Calculations on a (010)-oriented surface of In₄GaTe₃Se₂ (R3m) (8.4 Å film) with DFT-HSE06 yield a density of states N(E) averaged over approximately E_F ± 0.2 eV of 0.211 states/eV per atom.

With DFT-r2SCAN, we obtain for a 2D sheet of Ti₃VTe₈ (R3̄m) (1 layer) a density of states N(E) averaged over approximately E_F ± 0.2 eV of 0.492 states/eV per atom, a spin polarization ratio near the Fermi energy of 51.46 % and a maximum spin magnetic moment on a single atom of 1.864 Bohr magnetons.

With DFT-r2SCAN, we obtain for a (100)-oriented surface of W₃Mo (I4/mmm) (6.7 Å film) (remark: doubtful) a density of states N(E) averaged over approximately E_F ± 0.2 eV of 0.732 states/eV per atom.

With DFT-PBEsol, we obtain for a (110)-oriented surface of CrPt₅ (P4/mmm) (7.7 Å film) (remark: doubtful) a density of states N(E) averaged over approximately E_F ± 0.2 eV of 1.254 states/eV per atom.

With WC, we obtain for a (101̄0)-cut slab of platinum (Pt) (about 10 Å thick, with Rh for the outermost Pt) a density of states N(E) averaged over approximately E_F ± 0.2 eV of 1.760 states/eV per atom.

Calculations on the (110) surface of BaAsF (Cmcm) (8.5 Å film) with MS-PBEl (remark: doubtful) yield a density of states N(E) averaged over approximately E_F ± 0.2 eV of 0.308 states/eV per atom.

With DFT-r2SCAN, we obtain for a (0001)-cut slab of cobalt metal (Co) (about 15 Å thick, with Ni for the outermost Co) a density of states N(E) averaged over approximately E_F ± 0.2 eV of 0.885 states/eV per atom, a spin polarization ratio near the Fermi energy of -65.06 % and a maximum spin magnetic moment on a single atom of 1.967 Bohr magnetons.

With OFR2, we obtain for TiCu2Al (Fm-3m) a density of states N(E) averaged over approximately E_F ± 0.2 eV of 0.412 states/eV per atom and an average Fermi velocity of 5.134 10⁵ m/s.

With DFT-PBEsol, we obtain for a (010)-oriented surface of Fe₄Pd₃Ni (C2/m) (4.1 Å film) a density of states N(E) averaged over approximately E_F ± 0.2 eV of 0.906 states/eV per atom, a spin polarization ratio near the Fermi energy of -61.39 % and a maximum spin magnetic moment on a single atom of 3.077 Bohr magnetons.

Calculations on a sheet of MoReS3Se (P2/m) (4 layers) with HSE06+D3(BJ) yield a density of states N(E) averaged over approximately E_F ± 0.2 eV of 0.396 states/eV per atom.

Calculations on a (001)-oriented surface of PdAu₂In₆ (Immm) (20.6 Å film) with SG4 yield a density of states N(E) averaged over approximately E_F ± 0.2 eV of 0.423 states/eV per atom.

Calculations on a (100)-oriented surface of FeCoPt (I4mm) (5.3 Å film) with MS0 yield a density of states N(E) averaged over approximately E_F ± 0.2 eV of 0.564 states/eV per atom, a spin polarization ratio near the Fermi energy of -41.68 % and a maximum spin magnetic moment on a single atom of 3.103 Bohr magnetons.

Calculations on a (100)-oriented surface of ZrTa₂WC₄ (I4̄m2) (6.7 Å film) with r2SCAN+SOC yield a density of states N(E) averaged over approximately E_F ± 0.2 eV of 0.321 states/eV per atom.

Calculations on a (112̄0)-oriented surface of NbAu₂ (P6/mmm) (4.6 Å film) with HISS yield a density of states N(E) averaged over approximately E_F ± 0.2 eV of 0.928 states/eV per atom.

Calculations on ScPdAuZn (F-43m) with DFT-PBEsol yield a density of states N(E) averaged over approximately E_F ± 0.2 eV of 0.464 states/eV per atom, an average Fermi velocity of 7.020 10⁵ m/s, an arithmetic mean of the Voigt and Reuss shear moduli of 26.82 GPa, a Young's modulus (Voigt–Reuss–Hill average) of 75.41 GPa, a single-crystal elastic constant C11 of 146.9 GPa and a single-crystal elastic constant C12 of 127.1 GPa.

Calculations on a 2D sheet of 2H-niobium(IV) telluride (3 layers) with LDA (VWN) yield a density of states N(E) averaged over approximately E_F ± 0.2 eV of 1.017 states/eV per atom.